DFT results

Compound, System, Functional, Remark, Mixing enthalpy ΔH_mix with respect to AsN and SbN in the same 2D structure [meV per atom]
AsN2Sb, atomically thin sheet, PBEsol, doubtful: it includes the strain energy of another functional's geometry, -2.625
As3N4Sb, atomically thin sheet, LDA, doubtful: it relaxed to a cell whose proportions differ from the given one's by over 8%, 6.994